Crystal & Space group & Case & Method & Result \\
\hline
Au$_2$Cu$_8$Si & C2/m, no. 12 & 197Au Mössbauer spectrum & r2SCAN meta-GGA & nuclear quadrupole splitting of Au 0.36 mm/s; V$_{zz}$(Au) 2.93 ×10²¹ V/m²; (V$_{xx}$ − V$_{yy}$)/V$_{zz}$ at the Au site 0.99 \\
Sc5IrGa2 & I4/mcm & 193Ir Mössbauer spectrum & r2SCAN meta-GGA & nuclear quadrupole splitting of Ir -1.16 mm/s; V$_{zz}$(Ir) -7.52 ×10²¹ V/m²; (V$_{xx}$ − V$_{yy}$)/V$_{zz}$ at the Ir site 0.00 \\
AlAuPt$_6$ & P4/mmm, no. 123 & 197Au Mössbauer spectrum & r2SCAN meta-GGA & nuclear quadrupole splitting of Au 0.31 mm/s; V$_{zz}$(Au) 2.88 ×10²¹ V/m²; (V$_{xx}$ − V$_{yy}$)/V$_{zz}$ at the Au site 0.00 \\
SnAu$_2$La$_2$ & P4/mbm, no. 127 & 197Au Mössbauer spectrum & r2SCAN meta-GGA & nuclear quadrupole splitting of Au 2.32 mm/s; V$_{zz}$(Au) 21.5 ×10²¹ V/m²; (V$_{xx}$ − V$_{yy}$)/V$_{zz}$ at the Au site 0.33 \\
AuVNb & P-1, no. 2 & 197Au Mössbauer spectrum & r2SCAN meta-GGA & nuclear quadrupole splitting of Au 1.61 mm/s; V$_{zz}$(Au) 13.6 ×10²¹ V/m²; (V$_{xx}$ − V$_{yy}$)/V$_{zz}$ at the Au site 0.86 \\
Zn$_2$AuBaP & I4mm, no. 107 & 197Au Mössbauer spectrum & r2SCAN meta-GGA & nuclear quadrupole splitting of Au -1.05 mm/s; V$_{zz}$(Au) -9.94 ×10²¹ V/m²; (V$_{xx}$ − V$_{yy}$)/V$_{zz}$ at the Au site 0.00 \\
IrMg$_2$Li$_3$O$_6$ & C2/m, no. 12 & 193Ir Mössbauer spectrum & r2SCAN meta-GGA & nuclear quadrupole splitting of Ir 3.57 mm/s; V$_{zz}$(Ir) 23.1 ×10²¹ V/m²; (V$_{xx}$ − V$_{yy}$)/V$_{zz}$ at the Ir site 0.01 \\
In$_5$Ir$_2$Hf$_4$ & P2/m, no. 10 & 193Ir Mössbauer spectrum & r2SCAN meta-GGA & nuclear quadrupole splitting of Ir 4.97 mm/s; V$_{zz}$(Ir) 30.4 ×10²¹ V/m²; (V$_{xx}$ − V$_{yy}$)/V$_{zz}$ at the Ir site 0.62 \\
Hf2IrGe & P21/m & 193Ir Mössbauer spectrum & r2SCAN meta-GGA & nuclear quadrupole splitting of Ir 0.79 mm/s; V$_{zz}$(Ir) 5.11 ×10²¹ V/m²; (V$_{xx}$ − V$_{yy}$)/V$_{zz}$ at the Ir site 0.00 \\
In$_3$AuRh$_2$Mg$_3$ & P-62m, no. 189 & 197Au Mössbauer spectrum & r2SCAN meta-GGA & nuclear quadrupole splitting of Au 2.18 mm/s; V$_{zz}$(Au) 20.6 ×10²¹ V/m²; (V$_{xx}$ − V$_{yy}$)/V$_{zz}$ at the Au site 0.00 \\
AlInAu & P4/nmm, no. 129 & 197Au Mössbauer spectrum & r2SCAN meta-GGA & nuclear quadrupole splitting of Au 0.07 mm/s \\
Au$_2$PdMg$_3$Y$_3$ & P-62m, no. 189 & 197Au Mössbauer spectrum & r2SCAN meta-GGA & nuclear quadrupole splitting of Au 1.66 mm/s; V$_{zz}$(Au) 15.7 ×10²¹ V/m²; (V$_{xx}$ − V$_{yy}$)/V$_{zz}$ at the Au site 0.00 \\
PdCuAu2 & P4/mmm & 197Au Mössbauer spectrum & r2SCAN meta-GGA & nuclear quadrupole splitting of Au -0.98 mm/s; V$_{zz}$(Au) -8.76 ×10²¹ V/m²; (V$_{xx}$ − V$_{yy}$)/V$_{zz}$ at the Au site 0.60 \\
SrIrAl2 & R3m & 193Ir Mössbauer spectrum & r2SCAN meta-GGA & nuclear quadrupole splitting of Ir 3.75 mm/s; V$_{zz}$(Ir) 24.3 ×10²¹ V/m²; (V$_{xx}$ − V$_{yy}$)/V$_{zz}$ at the Ir site 0.00 \\
Ga$_4$AuBa$_2$Ge$_3$ & P-4m2, no. 115 & 197Au Mössbauer spectrum & r2SCAN meta-GGA & nuclear quadrupole splitting of Au -1.54 mm/s; V$_{zz}$(Au) -14.5 ×10²¹ V/m²; (V$_{xx}$ − V$_{yy}$)/V$_{zz}$ at the Au site 0.00 \\
Sn$_4$AuAg & P2/m, no. 10 & 197Au Mössbauer spectrum & r2SCAN meta-GGA & nuclear quadrupole splitting of Au -0.26 mm/s; V$_{zz}$(Au) -2.26 ×10²¹ V/m²; (V$_{xx}$ − V$_{yy}$)/V$_{zz}$ at the Au site 0.78 \\